At the HSE06 ΔSCF on r²SCAN geometries level, an In atom (with a share of the trapped electrons; neighbours O at 2.13, 2.17, 2.19 and 2.45 Å; nearest metal Zn at 2.73 Å; 1.84 Å from the defect) at an O vacancy (charge 0; the missing O was bonded to 2 In and 2 Zn; nearest metals Zn at 1.7 Å, In at 1.8 Å, In at 2.1 Å, Zn at 2.3 Å and Zn at 3.0 Å) in amorphous In-Zn oxide (In:Zn = 1:1) (remark: not checked against measurements; a learned potential made the glass) shows an In 3d BE shift vs. mean In BE of the defect-free film of -0.49 eV.
According to RPBE, an ordered alloy with Ag on 1 of 16 Mo sites in Mo (space group Im-3m) (neutral Mo15Ag cell of symmetry Pm-3m, in tension along [100], other stresses relaxed) has a true axial stress σ<sub>t</sub> under 1% tensile strain of 2.78 GPa, a true axial stress σ<sub>t</sub> under 2.5% tensile strain of 6.62 GPa, a true axial stress σ<sub>t</sub> under 5% tensile strain of 12.2 GPa, a true axial stress σ<sub>t</sub> under 7.5% tensile strain of 16.5 GPa, a true axial stress σ<sub>t</sub> under 10% tensile strain of 19.3 GPa and a true axial stress σ<sub>t</sub> under 11.2% tensile strain of 19.8 GPa.
At the PBE0-D3(BJ)/SMD//B3LYP-D4 level, NH<sub>3</sub>-promoted hydrolytic Si-H bond rupture in the Si(GeH<sub>3</sub>)<sub>3</sub>-H cluster of SiGe in water (microsolvated by 3 extra waters, 1 mol/L etchant, associative route) (remark: this method missed its lab check) shows a Gibbs free energy of association of the separated reactants into the reactant complex at 25 °C of 27.0 kJ/mol, a G(TS1) − G(separated reactants) for Si–O bond formation with H transfer at 25 °C of 81.2 kJ/mol, a relative Gibbs energy of the intermediate adduct (25 °C, separated reactants taken as zero) of 64.0 kJ/mol, a relative Gibbs energy of TS2 (Si-H cleavage and H transfer, 25 °C, separated reactants = 0) of 98.5 kJ/mol and a Gibbs free energy of the product complex relative to the separated reactants at 25 °C of -24.5 kJ/mol.
At the r²SCAN+rVV10 level, the band of the antisymmetric Si-O stretch of O bonded to two Si (the lower in wavenumber of 2 such; one mode per cell) at the reacting site after the step O-H* + O-SiMe2(NMe2)* → (O)2SiMe2* + HNMe2 (earlier: SiMe2(NMe2)2 binds at O-H and loses NMe2 as HNMe2) on amorphous SiO<sub>2</sub> slab bearing 4.1 OH per square nanometer of surface (1.5 nm² surface cell) (remark: such values missed their lab check in r2SCAN+rVV10; one small patch, and a learned potential made the glass; the product may have lower forms) shows a harmonic vibrational wavenumber ν̃ of 950 cm^-1 and a harmonic vibrational frequency upon H-to-D isotopic substitution of 954 cm^-1.
According to r²SCAN+rVV10, Ni-doped Cu(111)/bilayer graphene coincidence interface (1 solute per 0.66 nm², 12:13 surface-cell coincidence, twist 16.1°, graphene strain -1.5% and -1.5%) (remark: not checked against measurements; an idealized interface, with no sites tried inside the graphene) has a free-surface segregation energy from a substitutional site in bulk Cu (negative if bound) (solute on the graphene fracture surface) of 3.74 eV.
According to PBE0-D3(BJ)//ωB97X-D3(BJ), the gas-phase reaction between Nb(CH<sub>3</sub>)<sub>3</sub>Cl<sub>2</sub> and CH<sub>3</sub> yielding Nb(CH<sub>3</sub>)<sub>3</sub>Cl and CH<sub>3</sub>Cl by abstraction (remark: the same calculation in ωB97M-V missed its lab check on activation energies) has an enthalpy of the doublet transition state relative to the separated reactants at 298 K of 45.9 kJ/mol.
At the r²SCAN level, the P63mc phase of ZnO incorporating 2.6×10²¹ V atoms per cm³ in place of 6.25% of its Zn atoms (regularly spaced neutral dopants, constrained to the pristine r2SCAN cell, no SO coupling) (remark: the same calculation in HSE06 missed its lab check) shows an increase in the optical gap ΔE<sub>g</sub>,opt (undoped host, rigid bands, equal electron density) of 1.998 eV, a Drude effective mass of the dopant-free host with as many conduction electrons, modelled with rigid bands of 0.584 m0 and an unscreened plasma frequency ħω_p (rigid-band model of the undoped host, same electron density) of 2.50 eV.
At the ωB97M-V//ωB97X-D3(BJ) level, the product complex for the gas-phase silylation reaction Al(CH<sub>3</sub>)<sub>2</sub>Cl + Si<sub>2</sub>Cl<sub>6</sub> → Al(SiCl<sub>3</sub>)(CH<sub>3</sub>)Cl + SiCl<sub>3</sub>CH<sub>3</sub> (total electron spin 0) (remark: not checked against measurements) shows a relative enthalpy ΔH at 298 K (isolated reactants taken as zero) of -69.0 kJ/mol.
According to HSE06 at r²SCAN's lattice, P on Ge's site in zinc-blende SiGe (space group F-43m) (an ordered alloy, charge +1, Td symmetry) has a P–Si separation averaged over 4 neighbours of the defect's phosphorus atom (64-site supercell, single-k-point sampling) of 2.359 angstrom.
At the r²SCAN level, an O atom (bonded to 3 Ga; 2.99 Å from the defect) at an O vacancy holding one H (charge -1; as H on metal; the missing O was bonded to 3 Ga; nearest metals Ga at 1.5 Å, Ga at 1.7 Å, Ga at 2.0 Å, Ga at 3.1 Å and Ga at 3.3 Å) in amorphous Ga2O3 (remark: such values missed their lab check; a learned potential made the glass; metals trap two of the electrons) shows a ¹⁷O QCC (C_Q) of 5.26 MHz and a quadrupolar asymmetry parameter η<sub>Q</sub> of 0.05.
According to PBEsol on HSE06 geometries, Tc on In's site in bixbyite In2O3 (space group Ia-3) (charge +2, spin 1, on the In site with 6 O at a mean 2.19 Å, about C2 symmetry, nucleus: In with 6 O at 2.10 to 2.32 Å, 3.87 Å from the atom with the most spin, mean of 2 alike) (remark: the isotropic part lacks core polarization) has a ¹¹⁵In isotropic hyperfine constant of 17.8 MHz and an anisotropic ¹¹⁵In hyperfine interaction constant b (A∥ = a + 2b) of 0.48 MHz.
According to harmonic transition-state theory on r²SCAN+rVV10//rev-vdW-DF2, the reaction Ru(cymene)(tmm)* + O* → Ru(CH2C(CH)CH2)(cymene)* + OH* on Ru(0001) precovered with 7.5 O per nm² (1.59 nm² cell, cymene: p-cymene, tmm: trimethylenemethane) (remark: the same calculation in rev-vdW-DF2 missed its lab check on clean surfaces' barriers; may be too fast, as any rise to the separated fragments isn't counted) has a common logarithm of the rate constant of the forward reaction in s⁻¹ per site, at 200 °C and unit coverages of 4.4, a common logarithm of the rate constant of the forward reaction in s⁻¹ per site, at 300 °C and unit coverages of 5.9 and a common logarithm of the rate constant of the forward reaction in s⁻¹ per site, at 400 °C and unit coverages of 6.9.
According to PBEsol ΔSCF on HSE06 geometries, a C atom (bonded to 4 Si at 1.83 to 1.90 Å; 3.1 Å from the defect's centre; 2.2 Å into the 4H-SiC from the interface) at Si on C's site (charge 0; 3.7 Å into the 4H-SiC from the interface) in a stack of SiO<sub>2</sub>/4H-SiC(11-20) stack (remark: atoms' shifts narrowly missed their lab check; one small model of the interface) has a C 1s XPS chemical shift from the mean binding energy in the defect-free 4H-SiC interior of -0.02 eV, an initial-state C 1s CLS vs. the mean line of the defect-free 4H-SiC interior of -0.08 eV and a core-hole screening component of the carbon 1s XPS shift from the mean peak position inside the 4H-SiC without the defect of 0.06 eV.
According to GGA-PBEsol, amorphous solid Ru<sub>50</sub>Ti<sub>50</sub> (quenched from the melt) (remark: a learned potential made the glass) has a mass density ρ of 8.33 g/cm³.
According to r²SCAN on r²SCAN+rVV10 geometries, a Ti atom (in C6H18N3Ti; bonded to 3 N, and to 2 O of the surface) of the adsorbed product of the step Ti(NMe2)4 → Ti(NMe2)3* + NMe2* on O-covered W(110) (0.50 ML, threefold sites, 2×1) (surface coverage 0.88 nm⁻²) (remark: the product may have lower forms) has a Bader charge on Ti in the ground state of 2.04 e, a Bader charge of Ti with the core hole (hole charge included) of 1.68 e and a ΔN<sub>Bader</sub> of the adsorbate (core-hole state minus ground state, overestimates charge transfer) of 1.05.
At the r²SCAN+rVV10 level, wurtzite Al<sub>0.67</sub>Sc<sub>0.33</sub>N alloyed with Y at 16.7% of the cation sites ((0001) film, +2% biaxial strain, Al<sub>24</sub>Sc<sub>16</sub>Y<sub>8</sub>N<sub>48</sub> SQS cell, homogeneous polarization switching via the h-BN-like structure) shows a transition-state cell volume normalised by the number of cation sites of 23.78 Å³, a (c/a)_TS of 1.312 and a theoretical band gap (at the transition state) of 1.35 eV.
At the optB86b-vdW on r²SCAN geometries level, silver diffusing by the vacancy mechanism in trigonal divanadium nitride (space group P-31m) (substituting for V, as a complex with a vacant V site) (remark: the same calculation in r2SCAN missed its lab check) shows an E<sub>a</sub> for diffusion at constant c<sub>v</sub> of 2.18 eV.
At the RPBE on r²SCAN geometries level, calcium diffusing by the vacancy mechanism in cubic trinickel silicide (space group Pm-3m) (substituting for Ni, as a complex with a vacant Ni site) (remark: not checked against measurements; activation energies built on it missed their lab check) shows a 3D migration barrier of 1.77 eV and an E<sub>saddle</sub>,max (solute hops) − E<sub>min</sub> (solute–vacancy pair) of 1.77 eV.
According to r²SCAN, a Zn atom (neighbours O at 1.98, 2.01, 2.10 and 2.38 Å; H at 1.78 Å; nearest metal Ga at 3.11 Å; 1.78 Å from the defect) at an O vacancy with one H 2.3 Å away (charge -1; as H on metal; the missing O was bonded to 1 In, 2 Ga and 1 Zn; the metals nearest to the vacant site are Ga at 1.6 Å, In at 1.7 Å, Ga at 2.5 Å, Zn at 2.6 Å and In at 3.7 Å) in non-crystalline In–Ga–Zn oxide with [In]:[Ga]:[Zn] = 1:2:1 (remark: such values missed their lab check; a learned potential made the glass; metals trap two of the electrons, and in HSE06 such forms are almost never as stable as charge +1) has a ⁶⁷Zn quadrupole coupling constant (C_Q) of -10.7 MHz and a quadrupolar asymmetry parameter η<sub>Q</sub> of 0.70.
At the GGA-PBEsol level, a single Ag adatom at an A step (with a square microfacet) of Pt(111) (remark: the same calculation in r2SCAN+rVV10 missed its lab check on barriers) shows an upper-terrace diffusion barrier (hopping) of 0.129 eV, a hop barrier for an adatom attached at the step's foot, moving along the step of 0.412 eV, a barrier for adatom descent by rolling over the step edge, from the upper-edge site of 0.232 eV and an Ehrlich–Schwoebel barrier for hopping (step-descent saddle energy minus terrace saddle energy) of 0.035 eV.
According to rev-vdW-DF2, the reaction Ni(iPr-amd)2* → Ni(CH3CH(CH3)NC(CH3)NC(CH3)CH3)(iPr-amd)* + H* on Al/Ni-terminated NiAl(110) precovered with 12.2 Al per nm² (1.64 nm² cell, iPr-amd: N,N'-diisopropylacetamidinate) (remark: this method missed its lab check on clean surfaces' barriers; the surface itself rearranges) has an E<sub>a</sub> from the adsorbed reactant of 0.86 eV and a saddle-point energy with respect to the gaseous reactant of -2.62 eV.
According to r²SCAN+rVV10//rev-vdW-DF2, CH3CC adsorbed on Si-terminated MnP-type RhSi(011) (axes b < a < c) precovered with 15.2 Si per nm² (1.58 nm² cell) (remark: the same calculation in rev-vdW-DF2 missed its lab check on clean surfaces) has a reaction energy of formation from gaseous CH<sub>4</sub> and gaseous H<sub>2</sub> of 3.71 eV and an adsorption energy relative to that on the clean surface (positive = destabilized) of -0.25 eV.
At the r²SCAN+rVV10 + harmonic transition-state theory on rescaled r²SCAN geometries and vibrations level, O migration by the interstitial mechanism in Ti2AlN (space group P63/mmc) (in the fastest direction, within the (001) plane, under 1 bar each of H2O and H2, as if the solution stayed dilute and no compound formed) (remark: not checked against measurements; one saddle of the network is mostly a move of host atoms, with an assumed prefactor; beyond the dilute limit, so only a formal value) shows a log10 P (permeability in atoms/m/s, T = 100 °C) of 18.8, a log10 P (permeability in atoms/m/s, T = 400 °C) of 19.5 and a log10 P (permeability in atoms/m/s, T = 800 °C) of 20.0.
At the r²SCAN+rVV10 on rev-vdW-DF2 geometries level, an ordered monolayer of the phosphonic acid C10H6F17O3P (R-PO(OH)2 → RPO3H* + H*, R = 1H,1H,2H,2H-perfluorodecyl, H* on a surface anion) on uncoated wurtzite-phase ZnO (10-10) (2.39 × 10¹⁴ molecules/cm², 2 per cell) (remark: this kind of calculation missed its lab check; such changes were mostly too negative) shows a work function shift ΔΦ on coating (vacuum-level step, excluding band bending) of 0.28 eV.